Calculated properties

CH3 on the hfac-covered Ir(111) surface (1.9 hfac nm⁻²), 1.61 nm² cell, hfac: hexafluoroacetylacetonate by rev-vdW-DF2 => d_min(C–Ir), adsorbate C to surface Ir 2.12 angstrom, C–H bond length in the adsorbate 1.10 angstrom